Calculated properties

Crystal  Space group  Theory  CIELAB lightness  a* value  b*  CIE 1976 a,b chroma
Zn2GaAl8  C2/m  r²SCAN  95  -1  -1  2
SnSiP  Cmcm  r²SCAN+rVV10  73  6  -3  7
Y2NbIr3  P63/mmc, No. 194  r²SCAN  78  1  0.00  2
SrMg3In9  C2/m  r²SCAN  92  -1  -2  2
Sc2Mg5In  Amm2, No. 38  r²SCAN  81  1  5  6
SrAg3In  Cm, No. 8  r²SCAN  87  1  5  5
Mg3NiPt2  Cmmm, No. 65  r²SCAN  83  0.00  1  1
Rh4Zn3Sn  P4/mmm, No. 123  r²SCAN  77  -1  1  2
Mg4MnTa3N8  R-3m, No. 166  r²SCAN  53  -1  -2  2
LuPtAl  Pnma, No. 62  r²SCAN  77  4  2  5
CaPt2InGe  P4/nmm, No. 129  r²SCAN  82  -2  20  20
CaAgIn6  P4/mmm  r²SCAN  87  -1  -2  2
Hf2C  P-3m1, No. 164  r²SCAN  67  10  5  11
trigonal barium disilicide  -  r²SCAN  70  0.00  1  1
vanadium  P63/mmc, No. 194  r²SCAN  83  2  7  7
La2Pd9Ag  P4/mmm, No. 123  r²SCAN  74  0.00  -3  3
Sc2ZnSi2  P4/mbm, No. 127  r²SCAN  74  1  -4  4
RhPd2Al2  Cmmm, No. 65  r²SCAN  76  1  5  5
W4Mn3  P6/mmm, No. 191  r²SCAN  81  0.00  3  3
La2Rh4Ge3P  P-4m2, No. 115  r²SCAN  72  1  -3  3
Y6RhP2Se3  C2/m  r²SCAN  63  -5  1  6
Mg4Pt2Cu  R-3m, No. 166  r²SCAN  88  0.00  8  8
Ca2Ir2GaAl  Ibam, No. 72  r²SCAN  80  3  0.00  3
CaPdAu11  C2/m, No. 12  r²SCAN  80  4  7  8